We ran DFT (r2SCAN) on PtIn (C2/m, monoclinic) and found that its magnetic moment is 0.00 μB per atom. We ran r2SCAN+rVV10 on MnO(OH)2 (P1) and found that its magnetic moment is 0.00 μB per atom. We ran DFT (r2SCAN) on NaPH2 (sodium phosphanide) (P42/mnm, tetragonal) and found that its magnetic moment is 0.00 μB per atom. When Ca3VN3 (Cmcm, orthorhombic) is calculated with DFT (r2SCAN), the magnetic moment is 0.00 μB per atom. When Lu4O5S (P2/m) is calculated with DFT (r2SCAN), the magnetic moment is 0.00 μB per atom. We ran DFT (r2SCAN) on Sc4Ru7Ge2As4 (Fmm2, orthorhombic) and found that its magnetic moment is 0.00 μB per atom. When Cs2ThU3O12 (R-3m, rhombohedral) is calculated with DFT (r2SCAN), the magnetic moment is 0.00 μB per atom. When FeRe2O6 (P42/mnm) is calculated with DFT (r2SCAN), the magnetic moment is 0.00 μB per atom. We ran DFT (PBE) on CaZn (Cmcm, orthorhombic) and found that its magnetic moment is 0.00 μB per atom. When MnPt (platinum manganese) (I41/amd, tetragonal) is calculated with DFT (r2SCAN), the magnetic moment is 0.00 μB per atom. We ran HSEsol on rock-salt BaTe (Fm-3m) and found that its magnetic moment is 0.00 μB per atom. When Tl3SbBr6 (P21/c) is calculated with DFT (PBE), the magnetic moment is 0.00 μB per atom. We ran DFT (r2SCAN) on Li4NiSn (P6/mmm) and found that its magnetic moment is 0.00 μB per atom. We ran DFT (r2SCAN) on Y6Pd2Sn (Immm, orthorhombic) and found that its magnetic moment is 0.00 μB per atom. We ran DFT (r2SCAN) on Fe3Cr5O12 (R3, rhombohedral) and found that its magnetic moment is 0.10 μB per atom. We ran r2SCAN+rVV10 on Zr3Pd3Bi4 (I-43d, cubic) and found that its magnetic moment is 0.00 μB per atom.